Calculated properties

We ran r2SCAN on the (0001) surface of UCo4B (space group P6/mmm) (ending in UCo2 over 3 Co) and found that its work function φ is 4.11 eV.

When the (110) facet of Bi2In5Te (space group Cm, #8) (terminated by half a layer of InBi over In) is calculated with r²SCAN+rVV10, the work function φ is 4.06 eV.

We ran r2SCAN on the (110) facet of Sc5Si2Te (space group I4/mcm, #140) (terminated by half a layer of Sc2Te2 over 2 Sc) and found that its work function φ is 3.20 eV.

When the (101) surface of YMnGe (space group Pnma) (ending in YGe over Y) is calculated with r2SCAN, the work function φ is 3.03 eV.

We ran r2SCAN on the (100) facet of Cu4MnSn (space group F-43m, #216) (terminated by half a layer of Mn over 2 Cu) and found that its work function φ is 4.01 eV.

When the (110) facet of orthorhombic Mo9Se11 (terminated by Se over Mo, 2 Se, Se, 2 Mo and 2 Mo) is calculated with r2SCAN, the work function φ is 5.57 eV.

When the (001) facet of AsGaPd5 (space group P4/mmm, #123) (terminated by As over 2 Pd) is calculated with r2SCAN, the work function φ is 5.02 eV.

We ran r2SCAN on the (0001) facet of Hg7K2 (space group P-3m1, #164) (terminated by K over 3 Hg) and found that its work function φ is 2.44 eV.

We ran r2SCAN on the (010) surface of PdAuF4 (space group C2/c) (ending in Pd over 2 F) and found that its work function φ is 6.26 eV.

We ran r2SCAN on the (021) surface of KV4O10 (space group Cmcm) (ending in O (out of 3 O) over O) and found that its work function φ is 6.91 eV.

We ran r2SCAN on the (11-20) facet of La10O3Si8 (space group P6/mmm, #191) (terminated by Si over 2 Si) and found that its work function φ is 3.93 eV.

We ran r2SCAN on the (10-10) facet of B2Co3Hf (space group P6/mmm, #191) (terminated by HfCo over B) and found that its work function φ is 4.90 eV.